* cubic AlF3 (aluminum fluoride) (Pm-3m), -3% isotropic strain within the (001) plane: DFT-PBEsol (remark: doubtful) directionally averaged hole effective mass (harmonic mean) 2.500 m0
* tetragonal K2FCl (P4/mmm): MS2 (remark: doubtful) directionally averaged hole effective mass (harmonic mean) 4.445 m0